Cs3InV2O8 (space group P-3m1, #164); r2SCAN; calculated energy gap 3.91 eV
TlScO2 (space group Pmmn); r2SCAN+rVV10; volumetric mass density 7.22 g cm⁻³; E_hull (compound itself excluded from the hull) 39 meV per atom; cohesive energy of the solid 5.73 eV atom⁻¹
6 µm thick, 1×10¹⁶ cm⁻³ doped wurtzite SiC drift region; Quantum ESPRESSO (PBE) (remark: an upper limit); decimal logarithm of the current density due to tunnelling at breakdown -20 A/cm²
Ba4PdPt3 (space group P-3m1); r2SCAN; volumetric mass density 8.41 g cm⁻³; cohesive energy of the solid 4.47 eV atom⁻¹; electronic DOS g(E_F) 0.24 per eV per atom
TlAlSe2 (space group I4/mcm); HSE06; mean atomic volume 26.8 Å^3/atom
CsLiZn2Sb2 (space group P-3m1), face: (0 0 1); r2SCAN, with faces that a learned potential relaxed and DFT didn't; nanoparticle formation energy ΔE_f at a size of 5 nm, using slab models relaxed only with a machine-learned interatomic potential -0.378 eV atom⁻¹
Sr7Ti6GeO21 (space group R-3, #148); r2SCAN; mean atomic volume 11.8 Å^3/atom
Hf2N2S (space group Immm, #71); HSE06; calculated smallest direct band-gap energy E_g,dir 3.20 eV
Lu2W3O12 (space group R-3c, #167); r2SCAN; magnetic moment 0.00 μB per atom
SnO containing 10^18.3 Tl atoms/cm³, grown at 550 °C and anion richness 1 (0 = anion-poor, 1 = anion-rich); our DFT code (r2SCAN) (remark: in holes, at the solubility limit); base-10 logarithm of the doping limit per cm³ 19.99
PaTe (space group Pm-3m, #221); r2SCAN+rVV10 (remark: the magnetic order is undecided); magnetic moment 0.79 μB per atom
NiAs-type ScTe; r2SCAN+rVV10; mean atomic volume 25.3 Å^3/atom
SiMe(CF3)(NMe2)2, 100 °C; B3LYP-D3(BJ); transition-state energy on oxide 0.17 eV; ΔE_r on the oxide surface -0.76 eV
Ca3La8N9H2 (space group P-1), (1-13) surface; r2SCAN+rVV10; surface energy per unit area 0.82 J/m^2
LaRu (space group Pm-3m); r2SCAN; volumetric mass density 8.90 g cm⁻³; cohesive energy of the solid 5.16 eV atom⁻¹; electronic DOS g(E_F) 0.667 per eV per atom
PbV2O7 (space group R-3, #148); r2SCAN+U; ΔE_f -1.93 eV atom⁻¹